crystal	symmetry	theory	states at Fermi level with spin-orbit coupling [per eV per atom]	cohesive energy with spin-orbit coupling [eV/atom]
Ca2Pt4Al3Si	P-4m2	r2SCAN meta-GGA	0.47	5.07